First-principles data

* vitreous ZnSnO3, reaction Zn-O + NH3 → Zn-NH2 + H-O of one molecule with one Zn-O bond, at one 2.1 Å bond picked as typical, with the attacked Zn bonded to 6 O, and the leaving O to 3 Zn and 1 Sn at angles of 89°, 107° and 148° to the bond, at the transition state: r²SCAN+rVV10 (remark: a learned potential made the glass; other bonds change too) partial charge of the attacked zinc from Bader analysis 1.34 e, net atomic charge of the leaving O from Bader analysis -1.27 e, Bader charge q of the N from the incoming molecule -1.37 e, Bader charge of the transferred hydrogen 0.56 e
* vitreous Zn2SiO4, reaction Zn-O + NH3 → Zn-NH2 + H-O of one molecule with one Zn-O bond, at one 2.01 Å bond picked for a low transition state and for a low product, with the attacked Zn bonded to 4 O, and the leaving O to 1 Si and 2 Zn at angles of 94° and 143° to the bond, in the product: r²SCAN+rVV10 (remark: a learned potential made the glass; other bonds change too) partial charge of the attacked zinc from Bader analysis 1.26 e, net atomic charge of the leaving O from Bader analysis -1.46 e, Bader charge q of the N from the incoming molecule -1.31 e, Bader charge of the transferred hydrogen 0.67 e